orthorhombic Zr2IrPtSi2 [Pmn21, no. 31], neutral zirconium-on-iridium antisite defect, 24-atom supercell by DFT-HSE06 → DOS near EF (about ±0.4 eV) 0.353 states/eV per atom
Sc6As2PSb3 [C2/m] by rev-vdW-DF2 → DOS near EF (about ±0.4 eV) 0.240 states/eV per atom, ΔE_mix vs. R-3m Sc2AsSb and R-3m Sc2PSb 2.203 meV/atom
triclinic SrMg11Pt [P-1, no. 2], neutral platinum-on-magnesium antisite defect (next to 8 Mg and 2 Pt), 26-atom supercell by vdW-DF-cx → DOS near EF (about ±0.4 eV) 0.488 states/eV per atom
monoclinic InGa3N3As [Cm, no. 8], silicon dopant on a nitrogen site (next to 3 Ga and 1 In), on 1 of 12 sublattice sites by DFT-HSE06 → DOS near EF (about ±0.4 eV) 0.076 states/eV per atom
tetragonal Ti3Se [I-4, no. 82] by DFT-r2SCAN → DOS near EF (about ±0.4 eV) 0.777 states/eV per atom
cubic Ti4P3 [I-43d, no. 220] by DFT (LDA) → DOS near EF (about ±0.4 eV) 0.711 states/eV per atom
monoclinic ordered PtSe1.5Te0.5 [Pm, no. 6], bromine dopant on a tellurium site, on 1 of 4 sublattice sites by HSE06+D3(BJ) → DOS near EF (about ±0.4 eV) 0.261 states/eV per atom
tetragonal Ti3Pt2Ga [P4/mmm, no. 123], neutral gallium-on-platinum antisite defect, 24-atom supercell by r2SCAN+SOC → DOS near EF (about ±0.4 eV) 0.881 states/eV per atom